Simulation summary

| Compound | Space group | System | Functional | Remark | Surface energy [J/m²] |
|---|---|---|---|---|---|
| Na4AuBi(213) slab | I4_1/amd | - | r2SCAN | - | 0.27 |
| Ba2YMgSb3(0001) slab | P6_3/mmc | - | r2SCAN | may be polar | 0.60 |
| V6IrSi | F4132 | (111) surface | r2SCAN | - | 3.10 |
| Hf5Ir3B(21-30) slab | P6_3/mcm | - | PBEsol | - | 2.25 |
| Tl2PbS2 | R-3m | (0001) surface | r2SCAN+rVV10 | - | 0.20 |
| LiNbGa2(111) slab | P4/mmm | - | r2SCAN | - | 1.52 |
| HfTi4Mo3(10-14) slab | R-3m | - | r2SCAN | - | 2.34 |
| MnCo7(331) slab | Fm-3m | - | r2SCAN | - | 2.61 |
| Cs2PbTe4 | Pnma | (201) surface | r2SCAN+rVV10 | - | 0.26 |
| SrIr2Sb2 | P4/nmm | (101) surface | r2SCAN | - | 0.79 |
| CuBe2AlS4(110) slab | I-4 | - | r2SCAN | - | 1.08 |
| TlHoTe2 | R-3m | (10-17) surface | r2SCAN+rVV10 | - | 0.44 |
| CaLuHf2N4(001) slab | Imma | - | r2SCAN | - | 1.33 |
| TaAs(20-21) slab | P-6m2 | - | r2SCAN+rVV10 | - | 2.44 |
| Pd6ZnBi(001) slab | P4/mmm | - | r2SCAN | - | 1.19 |
| NiGa2O4 | Imma | (211) surface | r2SCAN+U | - | 1.68 |
| Ti2SiC MAX phase(10-12) slab | - | - | r2SCAN | - | 2.41 |
| WMo2Se2S4(10-15) slab | P3m1 | - | r2SCAN+rVV10 | may be polar | 1.18 |
| V3B2(221) slab | P4/mbm | - | r2SCAN | - | 3.87 |
| Mg8CuAg7Sb8(100) slab | F-43m | - | r2SCAN+rVV10 | - | 0.83 |
| CdSb2(301) slab | Pna2_1 | - | r2SCAN | may be polar | 0.38 |
| HfTa2As2Se(10-13) slab | P-6m2 | - | r2SCAN | - | 1.58 |
| Zn4Al2Te5(001) slab | I4_1/amd | - | r2SCAN+rVV10 | - | 0.51 |
| RbB2PO6(001) slab | I4_1/acd | - | r2SCAN | - | 0.18 |